1. Au$_3$GeBi in Imma, No. 74: DFT (r2SCAN) R at λ = 450 nm 60 %, R at λ = 550 nm 63 %, R at λ = 633 nm 63 %, R at λ = 650 nm 64 %
2. Ir$_2$MgGe$_2$ in P4/nmm, No. 129: DFT (r2SCAN) R at λ = 450 nm 55 %, R at λ = 550 nm 53 %, R at λ = 633 nm 54 %, R at λ = 650 nm 55 %
3. Ir$_5$Mo in Cmmm, No. 65: DFT (r2SCAN) R at λ = 450 nm 68 %, R at λ = 550 nm 70 %, R at λ = 633 nm 72 %, R at λ = 650 nm 72 %
4. AlGa$_6$Zr in Cmmm, No. 65: DFT (r2SCAN) R at λ = 450 nm 71 %, R at λ = 550 nm 71 %, R at λ = 633 nm 71 %, R at λ = 650 nm 71 %
5. Ca4Mg3 in P6/mmm: DFT (r2SCAN) R at λ = 450 nm 72 %, R at λ = 550 nm 79 %, R at λ = 633 nm 85 %, R at λ = 650 nm 86 %
6. NiCaPN in P4/nmm, No. 129: DFT (r2SCAN) R at λ = 450 nm 26 %, R at λ = 550 nm 23 %, R at λ = 633 nm 15 %, R at λ = 650 nm 14 %
7. BaSr2Ag9 in R-3m: DFT (r2SCAN) R at λ = 450 nm 66 %, R at λ = 550 nm 73 %, R at λ = 633 nm 77 %, R at λ = 650 nm 77 %
8. PbFrSb in C2/m, No. 12: r2SCAN+rVV10 R at λ = 450 nm 39 %, R at λ = 550 nm 37 %, R at λ = 633 nm 35 %, R at λ = 650 nm 35 %
9. bcc Th: DFT (r2SCAN) R at λ = 450 nm 74 %, R at λ = 550 nm 76 %, R at λ = 633 nm 74 %, R at λ = 650 nm 76 %
10. Cu$_4$PdLa$_2$Ge$_3$ in P$\bar{4}$m2, No. 115: DFT (r2SCAN) R at λ = 450 nm 46 %, R at λ = 550 nm 51 %, R at λ = 633 nm 53 %, R at λ = 650 nm 54 %
11. RhSrSi$_3$ in I4mm, No. 107: DFT (r2SCAN) R at λ = 450 nm 46 %, R at λ = 550 nm 53 %, R at λ = 633 nm 65 %, R at λ = 650 nm 66 %
12. GaZnSc$_4$O in Cmcm, No. 63: DFT (r2SCAN) R at λ = 450 nm 48 %, R at λ = 550 nm 49 %, R at λ = 633 nm 53 %, R at λ = 650 nm 52 %